DFT results

We ran transition-state theory on r2SCAN+rVV10 on H2O adsorbed on a full inhibitor layer of 1-hexyne (bound by BuCCH + OH* → C6H9* + H2O; 5.0 per nm²) on amorphous HfO2 with 6.7 OH/nm² (1.19 nm² supercell) (remark: this method missed its lab check on layers' densities and losses; one patch of a glass that a learned potential made; the reference surface relaxed to a lower form) and found that its Arrhenius activation energy of molecular desorption (250 °C) is 0.81 eV, its log10 of the prefactor of molecular desorption in s⁻¹ (250 °C) is 16.7, its log10 of the rate constant of molecular desorption in s⁻¹ (150 °C) is 7.0, its log10 of the rate constant of molecular desorption in s⁻¹ (250 °C) is 8.9, its log10 of the rate constant of molecular desorption in s⁻¹ (350 °C) is 10.1 and its log10 of the rate constant of molecular desorption in s⁻¹ (450 °C) is 11.0.